Simulation summary

Calculations on SrTa2O6 (space group P-31m) (-1.2% biaxial strain in the (10-10) plane) with DFT-PBEsol yield an elastic strain energy of 2.333 meV per atom and a half-trace of the in-plane stress tensor (compression negative) of -1.960 GPa.

With CHGNet 0.3.0 (machine-learned potential), we obtain for Sc$_2$Ti$_6$N (space group Fm$\bar{3}$m) (-1.5% uniaxial strain parallel to [001]) an elastic strain energy of 0.268 meV per atom and a uniaxial tensile stress (negative in compression) of -0.303 GPa.

Calculations on TiNbRu$_2$Co$_2$ (space group Imm2) ((010) plane strained biaxially by +2.25%) with MACE-MPA-0 (machine-learned potential) yield an elastic strain energy of 12.37 meV per atom and a half-trace of the in-plane stress tensor (compression negative) of 6.040 GPa.

Calculations on FeCoPtNi (space group Pmmm) ((001) plane strained biaxially by +0.5%) with PET-OMat-S (machine-learned potential) yield an elastic strain energy of 0.527 meV per atom and a half-trace of the in-plane stress tensor (compression negative) of 1.344 GPa.

With SevenNet-0 (machine-learned potential), we obtain for Ni$_3$Fe (space group Pmmn) ((001) plane strained biaxially by -1%) an elastic strain energy of 1.792 meV per atom and a half-trace of the in-plane stress tensor (compression negative) of -2.615 GPa.

With DFT (r2SCAN), we obtain for Mg$_2$ZrPbO$_6$ (space group R3) ((0001) biaxial strain, ε$_∥$ = +3%, ε$_⊥$ = 0) an elastic strain energy of 23.36 meV per atom and a half-trace of the in-plane stress tensor (compression negative) of 10.36 GPa.

With PET-OMat-S (machine-learned potential), we obtain for InF$_3$ (space group R$\bar{3}$c) ((0001) plane strained biaxially by -0.75%) an elastic strain energy of 0.102 meV per atom and a half-trace of the in-plane stress tensor (compression negative) of -0.136 GPa.

Calculations on Ba$_4$Mg$_4$AsP$_3$O$_2$ (space group Amm2) ((010) plane strained biaxially by -4.5%) with DFT (r2SCAN) (remark: doubtful: two programs disagree under PBEsol) yield an elastic strain energy of 43.04 meV per atom.

With SevenNet-0 (machine-learned potential), we obtain for TaRhCoPt (space group Pmmm) (+1% uniaxial strain parallel to [001]) an elastic strain energy of 0.904 meV per atom and a uniaxial tensile stress (negative in compression) of 2.022 GPa.

Calculations on CuAgAl$_2$Te$_4$ (space group P1) ((001) plane strained biaxially by +3%) with SevenNet-0 (machine-learned potential) yield an elastic strain energy of 10.24 meV per atom and a half-trace of the in-plane stress tensor (compression negative) of 1.833 GPa.

With MACE-MPA-0 (machine-learned potential), we obtain for Ti3Si5C8 (space group P3m1) (-2% biaxial strain in the (11-20) plane) an elastic strain energy of 8.648 meV per atom and a half-trace of the in-plane stress tensor (compression negative) of -6.029 GPa.

Calculations on CoPdNi$_3$ (space group Imm2) (+2.4% uniaxial strain parallel to [001]) with EAM (force field) yield an elastic strain energy of 2.008 meV per atom and a uniaxial tensile stress (negative in compression) of 2.113 GPa.

With MACE-MPA-0 (machine-learned potential), we obtain for Ti3GeN2 (space group P63/mmc) (-2.25% biaxial strain in the (11-20) plane) an elastic strain energy of 16.45 meV per atom and a half-trace of the in-plane stress tensor (compression negative) of -10.21 GPa.

Calculations on YAgSe2 (space group C2/m) (+1.5% biaxial strain in the (100) plane) with PET-MAD-S 1.6 (machine-learned potential) yield an elastic strain energy of 3.010 meV per atom and a half-trace of the in-plane stress tensor (compression negative) of 1.196 GPa.

Calculations on La$_2$PbI$_2$ (space group R$\bar{3}$m) ((001) plane strained biaxially by +0.5%) with PET-OMat-S+D3(BJ) (machine-learned potential) yield an elastic strain energy of 0.220 meV per atom and a half-trace of the in-plane stress tensor (compression negative) of 0.179 GPa.

With MACE-MPA-0 (machine-learned potential), we obtain for Zr2WSi2 (space group P4/mbm) (+0.8% biaxial strain in the (001) plane) an elastic strain energy of 2.042 meV per atom and a half-trace of the in-plane stress tensor (compression negative) of 2.412 GPa.

With CHGNet 0.3.0+D3(BJ) (machine-learned potential), we obtain for β-Li$_3$N (shear strain of +3% between the [11$\bar{2}$0] and [1$\bar{1}$00] directions) an elastic strain energy of 0.750 meV per atom and a shear stress τ of 0.963 GPa.

With N12, we obtain for Al$_7$PSb$_6$ (space group I$\bar{4}$m2) ([100] axis strained by +1.5%, remaining dimensions unchanged) an elastic strain energy of 2.007 meV per atom and a uniaxial tensile stress (negative in compression) of 1.601 GPa.

Calculations on SnPt3S3Se5 (space group Pm) (+1% biaxial strain in the (001) plane) with r²SCAN+D3(BJ) yield an elastic strain energy of 2.266 meV per atom and a half-trace of the in-plane stress tensor (compression negative) of 1.677 GPa.

Calculations on BaCrO4 (space group I41/a) (-0.5% uniaxial strain along [100]) with PET-MAD-S 1.6 (machine-learned potential) yield an elastic strain energy of 0.048 meV per atom and a uniaxial tensile stress (negative in compression) of -0.189 GPa.

With DFT-PBEsol, we obtain for CaCu5-type YCo$_5$ ([11$\bar{2}$0] axis strained by +2%, remaining dimensions unchanged) (remark: doubtful) an elastic strain energy of 3.501 meV per atom.

Calculations on Hg$_2$MgSTe$_2$ (space group I$\bar{4}$m2) ((110) biaxial strain, ε$_∥$ = +1%, ε$_⊥$ = 0) with DFT-PBEsol yield an elastic strain energy of 1.699 meV per atom and a half-trace of the in-plane stress tensor (compression negative) of 0.884 GPa.

With DFT-PBEsol, we obtain for SiGe$_5$N$_8$ (space group Pm) (shear strain of +3.6% between the [001] and [010] directions) an elastic strain energy of 3.371 meV per atom and a shear stress τ of 2.454 GPa.

Calculations on PdPt$_2$NiGe$_2$ (space group P3m1) ([1$\bar{1}$00] axis strained by +3%, remaining dimensions unchanged) with MACE-MPA-0 (machine-learned potential) yield an elastic strain energy of 8.555 meV per atom and a uniaxial tensile stress (negative in compression) of 5.725 GPa.